## Ba2SrIn2As2P2 in Cm
PET-MAD-S 1.6 (machine-learned potential) results
Voigt–Reuss–Hill shear modulus: 22.57 GPa
Young's modulus E in the Hill approximation: 57.08 GPa
highest zone-center phonon frequency of the computed cell: 298.6 1/cm
mixing enthalpy with respect to C2/m Ba2SrIn2As4 and C2/m Ba2SrIn2P4: 2.344 meV per atom
ν_H: 0.265
longitudinal sound velocity v_l (polycrystalline): 3.732 km/s

## HfFe2Pd9 in P-3m1
MACE-MPA-0 (machine-learned potential) results
remark: not the ground state
Voigt–Reuss–Hill shear modulus: 75.58 GPa
Young's modulus E in the Hill approximation: 197.6 GPa
highest zone-center phonon frequency of the computed cell: 218.2 1/cm
mixing enthalpy with respect to Pm-3m FePd3 and Pm-3m HfPd3: 8.278 meV per atom
ν_H: 0.307
longitudinal sound velocity v_l (polycrystalline): 4.917 km/s

## Sc3GaPb in #221
PET-OMAD-S (machine-learned potential) results
Voigt–Reuss–Hill shear modulus: 39.97 GPa
Young's modulus E in the Hill approximation: 96.75 GPa
elastic stiffness constant C11: 158.2 GPa
elastic stiffness constant C12: 4.40 GPa
elastic stiffness constant C44: 24.96 GPa
ν_H: 0.210

## MgPbCdSnTe4 in #10
PBEsol results
Voigt–Reuss–Hill shear modulus: 22.09 GPa
Young's modulus E in the Hill approximation: 57.62 GPa
highest zone-center phonon frequency of the computed cell: 178.4 1/cm
mixing enthalpy with respect to P2/m Pb2CdSnTe4 and P2/m Mg2CdSnTe4: 6.898 meV per atom
ν_H: 0.304
longitudinal sound velocity v_l (polycrystalline): 3.381 km/s

## HfTiW in #74
PET-OMat-S (machine-learned potential) results
Voigt–Reuss–Hill shear modulus: 36.38 GPa
Young's modulus E in the Hill approximation: 100.7 GPa
ν_H: 0.384
longitudinal sound velocity v_l (polycrystalline): 3.954 km/s
isotropic aggregate V_S: 1.715 km/s
Debye temperature (elastic): 218.6 K

## CoGaF6 in #148
CHGNet 0.3.0 (machine-learned potential) results
Voigt–Reuss–Hill shear modulus: 18.67 GPa
Young's modulus E in the Hill approximation: 47.07 GPa
elastic stiffness constant C11: 48.83 GPa
elastic stiffness constant C12: 11.99 GPa
elastic stiffness constant C13: 30.18 GPa
elastic stiffness constant C33: 74.56 GPa

## Cd2Si3GeO10 in #2
PBEsol results
Voigt–Reuss–Hill shear modulus: 75.59 GPa
Young's modulus E in the Hill approximation: 194.6 GPa
ν_H: 0.287
longitudinal sound velocity v_l (polycrystalline): 6.858 km/s
isotropic aggregate V_S: 3.747 km/s

## pyrite-type GeO2
PBEsol results
Voigt–Reuss–Hill shear modulus: 153.6 GPa
Young's modulus E in the Hill approximation: 384.2 GPa
elastic stiffness constant C11: 458.0 GPa
elastic stiffness constant C12: 156.5 GPa
elastic stiffness constant C44: 155.5 GPa
measured: GeO2 (amorphous, glass): Young's modulus 43.3 GPa; GeO2 (rutile structure, P42/mnm): shear modulus 150.8 GPa (298 K, isotropic average)

## SrCaMgPSb in #36
PET-OMAD-S (machine-learned potential) results
Voigt–Reuss–Hill shear modulus: 25.90 GPa
Young's modulus E in the Hill approximation: 63.81 GPa
ν_H: 0.232
longitudinal sound velocity v_l (polycrystalline): 4.514 km/s
isotropic aggregate V_S: 2.667 km/s
Debye temperature (elastic): 290.4 K

## CdHg2ZnTe4 in #156
PET-OMat-S+D3(BJ) (machine-learned potential) results
Voigt–Reuss–Hill shear modulus: 13.22 GPa
Young's modulus E in the Hill approximation: 35.78 GPa
elastic stiffness constant C11: 57.41 GPa
elastic stiffness constant C12: 34.12 GPa
elastic stiffness constant C13: 27.35 GPa
elastic stiffness constant C33: 74.24 GPa

## Sr2IrGe in R3m
SevenNet-0 (machine-learned potential) results
Voigt–Reuss–Hill shear modulus: 4.14 GPa
Young's modulus E in the Hill approximation: 11.41 GPa
elastic stiffness constant C11: 57.71 GPa
elastic stiffness constant C12: 43.13 GPa
elastic stiffness constant C13: 1.93 GPa
elastic stiffness constant C33: 7.60 GPa

## Sn3Pb2Si3 in #156
HSE06 results
Voigt–Reuss–Hill shear modulus: 31.57 GPa
Young's modulus E in the Hill approximation: 78.29 GPa
elastic stiffness constant C11: 94.68 GPa
elastic stiffness constant C12: 32.13 GPa
elastic stiffness constant C13: 21.12 GPa
elastic stiffness constant C33: 113.7 GPa

## Ba2AuP in R3m
PBEsol results
Voigt–Reuss–Hill shear modulus: 13.84 GPa
Young's modulus E in the Hill approximation: 35.87 GPa
elastic stiffness constant C11: 46.36 GPa
elastic stiffness constant C12: 22.46 GPa
elastic stiffness constant C13: 19.89 GPa

## HfMoCo4 in #216
SevenNet-l3i5 (machine-learned potential) results
Voigt–Reuss–Hill shear modulus: 74.00 GPa
Young's modulus E in the Hill approximation: 200.6 GPa
elastic stiffness constant C11: 309.4 GPa
elastic stiffness constant C12: 192.3 GPa
elastic stiffness constant C44: 86.59 GPa
ν_H: 0.355

## Mg3CoMn6O16 in P3m1
r2SCAN results
remark: not the ground state
Voigt–Reuss–Hill shear modulus: 75.77 GPa
Young's modulus E in the Hill approximation: 197.1 GPa
highest zone-center phonon frequency of the computed cell: 732.8 1/cm
max. atomic spin moment m_s: 2.639 Bohr magnetons
mixing enthalpy with respect to P63mc Mg2Mn3O8 and P63mc Co2Mn3O8: -5.188 meV per atom
ν_H: 0.300

## Y5Sc3O4 in #5
MACE-MPA-0 (machine-learned potential) results
Voigt–Reuss–Hill shear modulus: 43.69 GPa
Young's modulus E in the Hill approximation: 113.0 GPa
highest zone-center phonon frequency of the computed cell: 389.6 1/cm
mixing enthalpy with respect to I41/amd Sc2O and I41/amd Y2O: 49.82 meV per atom
ν_H: 0.293
longitudinal sound velocity v_l (polycrystalline): 5.560 km/s

## RhCuAl4 in #156
PET-OMAD-S (machine-learned potential) results
Voigt–Reuss–Hill shear modulus: 31.40 GPa
Young's modulus E in the Hill approximation: 85.34 GPa
elastic stiffness constant C11: 165.8 GPa
elastic stiffness constant C12: 60.77 GPa
elastic stiffness constant C13: 75.03 GPa
elastic stiffness constant C33: 153.9 GPa

## AuPd2In3 in #123
PET-MAD-S 1.6 (machine-learned potential) results
Voigt–Reuss–Hill shear modulus: 14.76 GPa
Young's modulus E in the Hill approximation: 42.33 GPa
elastic stiffness constant C11: 115.2 GPa
elastic stiffness constant C12: 101.2 GPa
elastic stiffness constant C13: 103.4 GPa
elastic stiffness constant C33: 115.5 GPa

## RuRh3Au4 in #21
PET-OMat-S (machine-learned potential) results
Voigt–Reuss–Hill shear modulus: 56.38 GPa
Young's modulus E in the Hill approximation: 152.7 GPa
highest zone-center phonon frequency of the computed cell: 197.8 1/cm
mixing enthalpy with respect to I41/amd RhAu and I41/amd RuAu: 4.109 meV per atom
ν_H: 0.354
longitudinal sound velocity v_l (polycrystalline): 3.988 km/s

## In3Ga2P4Sb in #160
N12 results
Voigt–Reuss–Hill shear modulus: 33.16 GPa
Young's modulus E in the Hill approximation: 85.15 GPa
elastic stiffness constant C11: 116.5 GPa
elastic stiffness constant C12: 39.73 GPa
elastic stiffness constant C13: 35.39 GPa
elastic stiffness constant C33: 138.6 GPa

## CuSi2P3 in #44
PBEsol results
Voigt–Reuss–Hill shear modulus: 56.07 GPa
Young's modulus E in the Hill approximation: 142.7 GPa
ν_H: 0.273
longitudinal sound velocity v_l (polycrystalline): 7.347 km/s
isotropic aggregate V_S: 4.106 km/s
Debye temperature (elastic): 522.2 K

## TaWMo2C4 in Pmm2
PET-OMat-S (machine-learned potential) results
Voigt–Reuss–Hill shear modulus: 212.7 GPa
Young's modulus E in the Hill approximation: 526.4 GPa
ν_H: 0.237
longitudinal sound velocity v_l (polycrystalline): 7.262 km/s
isotropic aggregate V_S: 4.261 km/s
Debye temperature (elastic): 637.9 K

## Nb2Mo4IrGa in #6
PET-OMAD-S (machine-learned potential) results
Voigt–Reuss–Hill shear modulus: 99.11 GPa
Young's modulus E in the Hill approximation: 259.3 GPa
ν_H: 0.308
longitudinal sound velocity v_l (polycrystalline): 5.667 km/s
isotropic aggregate V_S: 2.985 km/s
Debye temperature (elastic): 398.4 K

## Cs2Sb2STe3 in #1
PET-MAD-S 1.6 (machine-learned potential) results
Voigt–Reuss–Hill shear modulus: 3.98 GPa
Young's modulus E in the Hill approximation: 10.47 GPa
highest zone-center phonon frequency of the computed cell: 331.0 1/cm
ν_H: 0.317
longitudinal sound velocity v_l (polycrystalline): 1.856 km/s
isotropic aggregate V_S: 0.961 km/s

## Mg5S4Se in #12
PET-OMat-S (machine-learned potential) results
Voigt–Reuss–Hill shear modulus: 48.75 GPa
Young's modulus E in the Hill approximation: 119.1 GPa
ν_H: 0.222
longitudinal sound velocity v_l (polycrystalline): 6.789 km/s
isotropic aggregate V_S: 4.059 km/s
Debye temperature (elastic): 506.1 K

## Ag2GeTe3 in #44
PET-OMat-S (machine-learned potential) results
Voigt–Reuss–Hill shear modulus: 11.11 GPa
Young's modulus E in the Hill approximation: 30.46 GPa
ν_H: 0.371
longitudinal sound velocity v_l (polycrystalline): 3.070 km/s
isotropic aggregate V_S: 1.389 km/s
Debye temperature (elastic): 146.5 K

## TiRhCu in I4mm
MACE-MPA-0 (machine-learned potential) results
remark: doubtful: the cell is unstable against strain in DFT
Voigt–Reuss–Hill shear modulus: 60.74 GPa
Young's modulus E in the Hill approximation: 162.1 GPa
elastic stiffness constant C11: 205.6 GPa
elastic stiffness constant C12: 171.6 GPa
elastic stiffness constant C13: 109.5 GPa
elastic stiffness constant C33: 277.0 GPa

## NaZnTeH in R-3m
PBEsol results
Voigt–Reuss–Hill shear modulus: 16.58 GPa
Young's modulus E in the Hill approximation: 41.55 GPa
elastic stiffness constant C11: 64.62 GPa
elastic stiffness constant C12: 21.17 GPa
elastic stiffness constant C13: 15.50 GPa

## Zn2LaPtGa in #107
PET-MAD-S 1.6 (machine-learned potential) results
Voigt–Reuss–Hill shear modulus: 19.20 GPa
Young's modulus E in the Hill approximation: 53.83 GPa
elastic stiffness constant C11: 128.7 GPa
elastic stiffness constant C12: 57.09 GPa
elastic stiffness constant C13: 83.74 GPa
elastic stiffness constant C33: 121.3 GPa

## Rb4LiI5 in #166
MACE-MPA-0 (machine-learned potential) results
Voigt–Reuss–Hill shear modulus: 2.57 GPa
Young's modulus E in the Hill approximation: 7.23 GPa
elastic stiffness constant C11: 13.46 GPa
elastic stiffness constant C12: 12.81 GPa
elastic stiffness constant C13: 9.98 GPa
elastic stiffness constant C33: 22.11 GPa

## Mo3Co in #65
MACE-MPA-0 (machine-learned potential) results
Voigt–Reuss–Hill shear modulus: 89.85 GPa
Young's modulus E in the Hill approximation: 244.0 GPa
ν_H: 0.358
longitudinal sound velocity v_l (polycrystalline): 6.385 km/s
isotropic aggregate V_S: 3.002 km/s
Debye temperature (elastic): 413.1 K

## BeLi2SnS4 in #82
PET-OMat-S (machine-learned potential) results
Voigt–Reuss–Hill shear modulus: 21.07 GPa
Young's modulus E in the Hill approximation: 54.32 GPa
elastic stiffness constant C11: 63.62 GPa
elastic stiffness constant C12: 26.55 GPa
elastic stiffness constant C13: 36.93 GPa
elastic stiffness constant C33: 59.21 GPa